## HfCp(NMe2)3 adsorbed on chlorinated monoclinic HfO2(-111), with 2.3 terminal Cl and 6.9 bridging Cl per nm², coverage 0.76 per nm², intact
ωB97M-V//r2SCAN+rVV10 results
remark: not checked against measurements
Ead (negative values indicate attraction to the surface): -0.87 eV

## 2H-MoTe₂ (space group P6₃/mmc, hexagonal), Y_Mo
hybrid DFT (HSE06) results
remark: the carriers may be the host's own; not checked against measurements
(0/1−) defect level above the top of the valence band: 0.41 eV
(0/1−) defect level below the bottom of the conduction band: 0.80 eV
(1−/2−) defect level above the top of the valence band: 0.75 eV
(1−/2−) defect level below the bottom of the conduction band: 0.46 eV

## a-InGaZnO (In:Ga:Zn = 5:1:6), Zn atom (bonded to 4 O at 1.97 to 2.04 Å), defect-free, quenched sample 1
LAK on r2SCAN geometries results
remark: such values missed their lab check; a learned potential made the glass
QCC C_Q for Zn-67: 11.7 MHz

## gas-phase reaction GaH3(AsH3) → GaH3 + AsH3
PBE0-D3(BJ) results
Ga-As bond length to the leaving ligand in the reactant: 2.649 Å
Σ(Wiberg-Mayer bond orders) to the leaving ligand: 0.55
relaxed force constant of the bond that breaks: 40 N/m
Bader charge of the leaving ligand in the reactant: 0.12 e
electronic dissociation energy to frozen fragments: 60 kJ mol⁻¹

## GaRh₅Sc₂B₂ (space group P4/mbm, tetragonal), r2SCAN structure
PBEsol + Boltzmann transport with a constant mean free path results
remark: not checked against measurements
orbital magnetoresistance with the field perpendicular to the current (three-axis average, field × mean free path = 100 T nm): 3.0 %
orbital magnetoresistance with the field perpendicular to the current (three-axis average, field × mean free path = 1000 T nm): 70 %
longitudinal orbital MR (three-axis average, field × mean free path = 100 T nm): 1.6 %
longitudinal orbital MR (three-axis average, field × mean free path = 1000 T nm): 34 %

## surface reaction [Mo((CH₃)₃CN)(N(CH₃)₂)]_ad → [Mo(N(CH₃)₂)]_ad + [(CH₃)₃CN]_ad on the (321) facet of Mo
harmonic transition-state theory on r2SCAN+rVV10//rev-vdW-DF2 results
remark: the same calculation in rev-vdW-DF2 missed its lab check on barriers
log₁₀(k_−1/s⁻¹), reverse step, per site with θ = 1 for each reacting adsorbate, T = 300 °C: 6.7

## MgO, Ti_Mg, charge +2, atom: O with 1 Ti at 1.99 Å and 5 Mg at 2.15 to 2.27 Å, 2.0 Å from the defect
PBEsol ΔSCF on r2SCAN geometries results
remark: such values missed their lab check
change in oxygen 1s binding energy from its perfect-crystal value: 1.31 eV

## amorphous ternary oxide containing gallium and zinc in a mole ratio of 5 to 1, Zn atom (bonded to 4 O; 3.52 Å from the defect) at an O vacancy (charge 0; the missing O was bonded to 3 Ga; nearest metals Ga at 1.4 Å, Ga at 1.5 Å, Ga at 2.1 Å, Ga at 3.2 Å and Ga at 3.3 Å)
DFT (r2SCAN) results
remark: not checked against measurements; a learned potential made the glass; with the core hole its sign may differ
initial-state chemical shift of the Zn 1s binding energy from its mean in the defect-free film: 0.41 eV
initial-state chemical shift of the Zn 1s XPS binding energy from the same atom's defect-free value: 0.32 eV